## NOF [P2_12_12_1, no. 19], under 1.5 GPa
DFT (LDA) results
remark: doubtful: the cells may differ in a second way, such as a distortion that only some of them made, so their differences needn't come from the stated change
calculated min. direct gap: 2.629 eV

## Fr2CaTe2 [Ibam, no. 72]
DFT-PBEsol results
remark: without LO-TO splitting
highest Γ-point phonon frequency: 236 cm-1

## WCoAl5 [P4/mmm, no. 123]
DFT-HSE06 results
remark: without LO-TO splitting
highest Γ-point phonon frequency: 388 cm-1

## Ti4Mo3Ir [Pmmm, no. 47]
AM05 results
atomic volume: 15.0 Å³ per atom

## Mg3BN3 [P4/mmm, no. 123], shear strain of +2.4% between the [110] and [001] directions
DFT-HSE06 results
calculated min. direct gap: 1.532 eV

## wurtzite BeSe [P63mc], +1.5% biaxial strain in the (11-20) plane
PET-OMat-S (machine-learned potential) results
E_strain: 4.244 meV per atom
average in-plane stress (tensile positive): 2.562 GPa

## LaHS2 [P2_1/m, no. 11], -3% strain along [100], no Poisson relaxation
DFT-PBEsol results
E_strain: 5.803 meV per atom
axial stress under uniaxial loading (tensile positive): -2.966 GPa

## TaPtIn [F-43m, no. 216]
DFT-PBEsol results
remark: doubtful
static k value: 27.7

## Pb6S2Se3Te [P2/m, no. 10]
DFT-PBEsol results
bulk modulus B: 54 GPa

## K3H2F [I4/mmm]
DFT-PBEsol results
atomic volume: 20.5 Å³ per atom

## In2GaAlP4 [P3m1, no. 156], under 4 GPa
GAM results
atomic volume: 22.2 Å³ per atom

## YScO2H2 [P-4m2, no. 115]
DFT-PBEsol results
atomic volume: 10.8 Å³ per atom